Simulation summary

Crystal	Space group	System	Method	Remark	Result
an intermediate of the gas-phase ligand exchange WH(O)2Cl + BH3 → WH2(O)2 + BH2Cl	-	singlet, with both the old and the new bonds	PW6B95-D3(BJ)//ωB97X-D3(BJ)	not checked against measurements	enthalpy at 298 K relative to the separated reactants -82.4 kJ/mol
VSi2	P6222	C40, tension ∥ [0001], all other σij = 0	RPBE	not checked against measurements	engineering tensile strain at the peak stress 20 %
SiC	F-43m	under (110)[1-10] shear, all other stress components relaxed	DFT-r2SCAN	-	strain energy (at 21% shear strain) 189.9 meV/atom; strain energy (at 24.5% shear strain) 255.1 meV/atom; strain energy (at 28% shear strain) 329.1 meV/atom; strain energy (at 31.5% shear strain) 412.1 meV/atom; strain energy (at 35% shear strain) 504.2 meV/atom; strain energy (at 38.5% shear strain) 603.2 meV/atom
product complex of the gas-phase silylation Rh(EtCp)(cod) + SiH4 → Rh(SiH3)(cod) + EtCpH	-	singlet; EtCpH: 1-ethylcyclopentadiene, cod: 1,5-cyclooctadiene	ωB97M-V//ωB97X-D3(BJ)	not checked against measurements	enthalpy at 298 K relative to the separated reactants 33.7 kJ/mol
amorphous 1:3:6 indium-gallium-zinc oxide	-	Ga atom (bonded to 4 O; 3.66 Å from the defect) at an O vacancy holding one H (charge -1; as H on metal; the missing O was bonded to 1 Ga and 3 Zn; nearest metals Zn at 1.9 Å, Zn at 2.0 Å, Ga at 2.1 Å, Zn at 2.7 Å and Ga at 2.8 Å)	DFT-r2SCAN	such values missed their lab check; a learned potential made the glass; metals trap two of the electrons, and in HSE06 such forms are almost never as stable as charge +1	quadrupole coupling C_Q of ⁷¹Ga 15.2 MHz; field-gradient asymmetry η 0.16
gaseous Hf2(C6H15NSi)2(NMe2)4 (C6H15NSi has SMILES CC[Si]([N-2])(CC)CC)	-	from the crystal with space group P21/c, 2 formula units per primitive cell, hypothetical packing copied from the Ti analogue	rev-vdW-DF2	-	dipole moment 0.00 D; lowest harmonic wavenumber 12 cm-1; mean Hf-N bond length 2.048 Å; mean bridged Hf-Hf distance 3.041 Å
an extra Li atom in amorphous W50Si20N30	-	relaxed from the largest voids, mean over sites	RPBE on r2SCAN geometries	not checked against measurements; a learned potential made the glass	solution energy (against bulk Li) -0.42 eV
ZrN	Fm-3m	under uniaxial tension along [110], all other stress components relaxed	DFT-r2SCAN	past the first instability in r2SCAN	distance between the Zr-N neighbours that the load stretches most (at 22.5% tensile strain) 2.512 Å; distance between the Zr-N neighbours that the load stretches most (at 25% tensile strain) 2.539 Å; distance between the Zr-N neighbours that the load stretches most (at 27.5% tensile strain) 2.568 Å; distance between the Zr-N neighbours that the load stretches most (at 30% tensile strain) 2.601 Å; distance between the Zr-N neighbours that the load stretches most (at 32.5% tensile strain) 2.635 Å; distance between the Zr-N neighbours that the load stretches most (at 35% tensile strain) 2.670 Å
entrance-channel complex for gas-phase formation of In(SiF3)F2 from InF3 and SiF2 by insertion	-	singlet spin state	ωB97M-V//ωB97X-D3(BJ)	not checked against measurements	enthalpy at 298 K relative to the separated reactants -115.2 kJ/mol
amorphous oxide of Ga and Zn in the atomic ratio 1:1	-	Ga atom (bonded to 4 O; 3.40 Å from the defect) at interstitial H (charge -1; as H on metal; nearest metals Ga at 1.6 Å, Zn at 2.1 Å, Ga at 2.9 Å, Zn at 3.0 Å and Zn at 3.3 Å)	HSE06 on r2SCAN geometries	such values missed their lab check; a learned potential made the glass; usually not the lowest form at this charge	quadrupole coupling C_Q of ⁷¹Ga 8.4 MHz
zinc blende GaAs	-	Pd-for-Ga substitution, total magnetic moment 2 μB for q = +1 and 3 μB for q = 0	DFT-HSE06	the spin is unsure	transition level above valence band (+1/0) 0.09 eV; transition level below conduction band (+1/0) 1.26 eV
quartz-type GeO2	-	Al-for-Ge substitution paired with an Y-for-Ge substitution, most favourable atomic arrangement for each defect charge	DD-r2SCAN	the supercell may bias an open shell's anisotropy; not checked against measurements	lowest principal value of the elastic dipole (positive if it expands the crystal) (charge -1, Fermi level at the valence band top) 2.6 eV; middle principal value of the elastic dipole (positive if it expands the crystal) (charge -1, Fermi level at the valence band top) 5.5 eV; highest principal value of the elastic dipole (positive if it expands the crystal) (charge -1, Fermi level at the valence band top) 9.1 eV